compound	symmetry	functional	dimensionless Fröhlich coupling strength for electrons	Eb (electron polaron) [meV]	electron polaron effective mass [m_0]	hole polaron coupling constant (Froehlich alpha)	Eb (hole polaron) [meV]	polaron-renormalized hole effective mass [m_0]
zinc-blende AlP	F-43m	r²SCAN	0.273	17	0.35	0.395	25	0.71
CaO	-	r²SCAN	2.31	167	0.94	3.44	253	3.2